Computed values

formula & symmetry & functional & remark & theoretical band gap [eV] \\
\hline
monoclinic Fe$_2$HfPd$_8$ & C2/m, no. 12 & HSE06 & - & 0.0 \\
LiBaFeF6 & P312 & HSE06 & - & 5.3 \\
cubic Br$_6$Fr$_2$InK & Fm$\bar{3}$m, no. 225 & HSE06 & - & 3.7 \\
rhombohedral RbS$_2$Sm & R$\bar{3}$m, no. 166 & HSE06 & 4f levels left out & 3.1 \\
tetragonal Ag$_2$Cl$_7$CsK$_2$ & I4/mmm, no. 139 & HSE06 & - & 0.0 \\
trigonal Cl$_6$CrCsSr & P312, no. 149 & HSE06 & - & 4.3 \\
monoclinic AsBa$_2$GeSb & P2$_1$/m, no. 11 & HSE06 & - & 0.0 \\
tetragonal NbPtRu$_2$ & P4/mmm, no. 123 & r2SCAN & - & 0.0 \\
orthorhombic lithium perchlorate & Pnma, no. 62 & HSE06 & - & 8.3 \\
cubic F$_6$NaU & Fm$\bar{3}$m, no. 225 & r2SCAN+U & - & 3.0 \\
tetragonal BaGe$_2$P$_2$ & P4$_2$mc, no. 105 & GW (G0W0 from r2SCAN) & - & 1.3 \\
monoclinic Cs$_3$Ge$_2$RbZn$_2$ & Pm, no. 6 & HSE06 & - & 0.8 \\
monoclinic AgBa$_6$I$_3$Te$_2$ & C2/m, no. 12 & HSE06 & - & 0.0 \\
monoclinic AgCaLaTe$_3$ & P2$_1$/m, no. 11 & HSE06 & - & 1.2 \\
monoclinic Ag$_2$La$_3$Sn$_4$ & C2/m, no. 12 & r2SCAN & - & 0.0 \\
NiRuRh2 & P4/mmm & HSE06 & - & 0.0 \\
Sr4BiSbO & I4mm & GW (G0W0 from r2SCAN) & - & 2.0 \\
rhombohedral AcBiCr$_2$O$_6$ & R3, no. 146 & HSE06 & - & 3.7 \\
orthorhombic PS$_4$Sr$_6$ & Cmcm, no. 63 & HSE06 & - & 0.2 \\
Ni2CoTi3(PO4)6 & P1 & HSE06 & - & 2.4 \\
K2PbMnI6 & R-3 & HSE06 & - & 3.1 \\
rhombohedral CrHg$_2$O$_6$Pa & R$\bar{3}$, no. 148 & r2SCAN+U & - & 1.1 \\
Sr4NpN4 & C2/m & r2SCAN+rVV10 & - & 0.2 \\
orthorhombic Cl$_6$Ga$_4$H & Pmn2$_1$, no. 31 & HSE06 & - & 4.3 \\
monoclinic O$_6$Sn$_2$Th & C2/m, no. 12 & HSE06 & - & 4.6 \\
CuAg2FrSe2 & C2/m & HSE06 & - & 2.6 \\
PdPt3Te8 & C2/m & HSE06 & - & 0.0 \\
monoclinic C$_8$H$_{12}$Cl$_3$N$_5$Os & C2/c, no. 15 & HSE06 & - & 3.3 \\
monoclinic In$_4$Sr & C2/m, no. 12 & r2SCAN & - & 0.0 \\
Tl3PbCu2F9 & C2/m & HSE06 & - & 3.7 \\
C16H18N2 & P-1 & r2SCAN+rVV10 & - & 2.0 \\
InNb4Te8 & Imm2 & HSE06 & - & 0.6 \\